{"compound": "Nb3N2(10-1) surface", "space_group": "C2/m", "method": "r2SCAN", "vacuum work function [eV]": 3.4}
{"compound": "V2SiO7", "space_group": "Pa-3", "system": "F(i) center", "method": "r2SCAN", "change in cell volume induced by one extra fluorine atom [Å³]": -5.6, "change in total cell magnetisation on addition of one fluorine atom [μB]": 1}